Simulation summary

compound & space group & method & result \\
\hline
monoclinic NiAsP & P21/c, monoclinic & r2SCAN meta-GGA & magnitude of CQ(As) 45.7 MHz; highest As NQR frequency 23.3 MHz; principal EFG component Vzz at the P site 3.42 ×10²¹ V/m²; asymmetry parameter η of the P EFG tensor 0.06 \\
rhombohedral NaBa3RuO6 & R-3c, rhombohedral & r2SCAN meta-GGA & magnitude of CQ(Ba) 76.5 MHz; highest Ba NQR frequency 41.4 MHz; principal EFG component Vzz at the Ru site -0.46 ×10²¹ V/m²; asymmetry parameter η of the Ru EFG tensor 0.00; magnitude of CQ(Ru) 5.16 MHz; highest Ru NQR frequency 1.55 MHz \\
orthorhombic ordered TiTa0.5Nb0.5 & Cmcm, orthorhombic & r2SCAN meta-GGA & magnitude of CQ(Ta) 119 MHz; highest Ta NQR frequency 25.3 MHz; principal EFG component Vzz at the Nb site 4.23 ×10²¹ V/m²; asymmetry parameter η of the Nb EFG tensor 0.79; magnitude of CQ(Nb) 32.7 MHz; highest Nb NQR frequency 5.17 MHz \\
tetragonal CuAu6Sb & P4/mmm, tetragonal & r2SCAN meta-GGA & magnitude of CQ(Sb) 180 MHz; highest Sb NQR frequency 54.0 MHz \\
tetragonal La2Rh3GeSi4 & P-4m2, tetragonal & r2SCAN meta-GGA & magnitude of CQ(Ge) 61.6 MHz; highest Ge NQR frequency 10.3 MHz \\
tetragonal Ba2Au3Al4Ge & P-4m2, tetragonal & r2SCAN meta-GGA & magnitude of CQ(Ge) 57.5 MHz; highest Ge NQR frequency 9.59 MHz \\
rhombohedral KLi6RhO6 & R-3m, rhombohedral & r2SCAN meta-GGA & magnitude of CQ(O) 5.26 MHz; highest O NQR frequency 1.55 MHz \\
delafossite-type CuNbN2 & - & r2SCAN meta-GGA & magnitude of CQ(Nb) 32.9 MHz; highest Nb NQR frequency 5.49 MHz; principal EFG component Vzz at the N site 1.01 ×10²¹ V/m²; asymmetry parameter η of the N EFG tensor 0.00; magnitude of CQ(N) 0.498 MHz; highest N NQR frequency 0.373 MHz \\
Rb2MnFeCl6 & Immm & r²SCAN+U+rVV10 & magnitude of CQ(Mn) 5.39 MHz; highest Mn NQR frequency 1.62 MHz; principal EFG component Vzz at the Fe site 20.2 ×10²¹ V/m²; asymmetry parameter η of the Fe EFG tensor 0.07 \\
monoclinic SrLaO2At & P21/m, monoclinic & r²SCAN+rVV10 & magnitude of CQ(La) 75.6 MHz; highest La NQR frequency 16.2 MHz; principal EFG component Vzz at the At site -10.5 ×10²¹ V/m²; asymmetry parameter η of the At EFG tensor 0.81 \\
CoPd2Al2 & Cmmm & r2SCAN meta-GGA & magnitude of CQ(Pd) 22.4 MHz; highest Pd NQR frequency 6.49 MHz; principal EFG component Vzz at the Al site 0.08 ×10²¹ V/m²; asymmetry parameter η of the Al EFG tensor 0.34; magnitude of CQ(Al) 0.269 MHz; highest Al NQR frequency 0.079 MHz \\
tetragonal BaPd4In4 & I4/m, tetragonal & r2SCAN meta-GGA & magnitude of CQ(Pd) 130 MHz; highest Pd NQR frequency 39.0 MHz; principal EFG component Vzz at the In site 8.13 ×10²¹ V/m²; asymmetry parameter η of the In EFG tensor 0.08; magnitude of CQ(In) 152 MHz; highest In NQR frequency 25.3 MHz \\
monoclinic Mg2PdAu2 & C2/m, monoclinic & r2SCAN meta-GGA & magnitude of CQ(Pd) 99.3 MHz; highest Pd NQR frequency 29.8 MHz \\
Ba2CaIn2Bi4 & C2/m & r²SCAN+rVV10 & magnitude of CQ(Ca) 1.07 MHz; highest Ca NQR frequency 0.213 MHz; principal EFG component Vzz at the In site 8.83 ×10²¹ V/m²; asymmetry parameter η of the In EFG tensor 0.82; magnitude of CQ(In) 165 MHz; highest In NQR frequency 25.9 MHz \\
tetragonal SrMgZnSn2 & P4/nmm, tetragonal & r2SCAN meta-GGA & magnitude of CQ(Mg) 2.04 MHz; highest Mg NQR frequency 0.613 MHz; principal EFG component Vzz at the Zn site -2.78 ×10²¹ V/m²; asymmetry parameter η of the Zn EFG tensor 0.00; magnitude of CQ(Zn) 8.21 MHz; highest Zn NQR frequency 2.46 MHz \\
La3RuIn & P63/mmc & r2SCAN meta-GGA & magnitude of CQ(Ru) 183 MHz; highest Ru NQR frequency 54.8 MHz; principal EFG component Vzz at the In site -3.79 ×10²¹ V/m²; asymmetry parameter η of the In EFG tensor 0.00; magnitude of CQ(In) 70.7 MHz; highest In NQR frequency 11.8 MHz \\
tetragonal ordered Hf2Ga0.5Al0.5 & P4/mcc, tetragonal & r2SCAN meta-GGA & magnitude of CQ(Ga) 32.1 MHz; highest Ga NQR frequency 16.0 MHz; principal EFG component Vzz at the Al site 1.43 ×10²¹ V/m²; asymmetry parameter η of the Al EFG tensor 0.00; magnitude of CQ(Al) 5.05 MHz; highest Al NQR frequency 1.52 MHz \\
trigonal Hf2Cu4ZnAl & P-3m1, trigonal & r2SCAN meta-GGA & magnitude of CQ(Zn) 29.3 MHz; highest Zn NQR frequency 8.78 MHz; principal EFG component Vzz at the Al site 2.35 ×10²¹ V/m²; asymmetry parameter η of the Al EFG tensor 0.00; magnitude of CQ(Al) 8.32 MHz; highest Al NQR frequency 2.50 MHz \\
trigonal NaNiIO6 & P312, trigonal & r2SCAN meta-GGA & magnitude of CQ(Ni) 3.39 MHz; highest Ni NQR frequency 1.70 MHz; principal EFG component Vzz at the I site 4.22 ×10²¹ V/m²; asymmetry parameter η of the I EFG tensor 0.00; magnitude of CQ(I) 70.2 MHz; highest I NQR frequency 21.1 MHz \\
BaSbF7 & P21/c & r2SCAN meta-GGA & magnitude of CQ(Sb) 45.1 MHz; highest Sb NQR frequency 12.3 MHz \\
L10 CoNi & - & r2SCAN meta-GGA & magnitude of CQ(Ni) 3.46 MHz; highest Ni NQR frequency 1.73 MHz \\
orthorhombic ScPdGa2 & Cmcm, orthorhombic & r2SCAN meta-GGA & magnitude of CQ(Pd) 66.5 MHz; highest Pd NQR frequency 19.2 MHz; principal EFG component Vzz at the Ga site 3.51 ×10²¹ V/m²; asymmetry parameter η of the Ga EFG tensor 0.08; magnitude of CQ(Ga) 14.5 MHz; highest Ga NQR frequency 7.27 MHz \\
Pt8In2Bi & P4/mmm & r2SCAN meta-GGA & magnitude of CQ(Bi) 116 MHz; highest Bi NQR frequency 19.3 MHz \\
orthorhombic La2Fe9Al & Cmmm, orthorhombic & r2SCAN meta-GGA & magnitude of CQ(Al) 8.88 MHz; highest Al NQR frequency 2.45 MHz \\
monoclinic TiTaTe4 & C2/m, monoclinic & r²SCAN+rVV10 & magnitude of CQ(Ta) 1358 MHz; highest Ta NQR frequency 290 MHz \\
tetragonal RuCu2Zn5 & I4/mmm, tetragonal & r2SCAN meta-GGA & magnitude of CQ(Cu) 7.12 MHz; highest Cu NQR frequency 3.56 MHz \\
BiInS3 & Pnma & r²SCAN+rVV10 & magnitude of CQ(In) 111 MHz; highest In NQR frequency 17.6 MHz \\
monoclinic BiTcO4F & C2/m, monoclinic & r2SCAN meta-GGA & magnitude of CQ(Tc) 40.9 MHz; highest Tc NQR frequency 6.65 MHz; principal EFG component Vzz at the F site 7.46 ×10²¹ V/m²; asymmetry parameter η of the F EFG tensor 0.29 \\
CuNbO3 & P-1 & r2SCAN meta-GGA & magnitude of CQ(Nb) 59.7 MHz; highest Nb NQR frequency 9.76 MHz \\
RbSrPO4 & Pnma & r2SCAN meta-GGA & magnitude of CQ(Sr) 38.4 MHz; highest Sr NQR frequency 6.11 MHz; principal EFG component Vzz at the P site -0.53 ×10²¹ V/m²; asymmetry parameter η of the P EFG tensor 0.38 \\
tetragonal BaZn2GeSi & I4mm, tetragonal & r2SCAN meta-GGA & magnitude of CQ(Zn) 5.49 MHz; highest Zn NQR frequency 1.48 MHz; principal EFG component Vzz at the Ge site 6.79 ×10²¹ V/m²; asymmetry parameter η of the Ge EFG tensor 0.00; magnitude of CQ(Ge) 32.2 MHz; highest Ge NQR frequency 5.36 MHz \\
monoclinic MgV2O6 & C2/m, monoclinic & r2SCAN meta-GGA & magnitude of CQ(V) 2.86 MHz; highest V NQR frequency 0.576 MHz \\